* Co₄NiIrCu₂ (space group P2/m): GGA-PBE density of electronic states g(E) within roughly 0.2 eV on either side of the Fermi level 1.178 states/eV per atom, spin polarization near the Fermi level -59.19 %, largest on-site spin moment 1.768 Bohr magnetons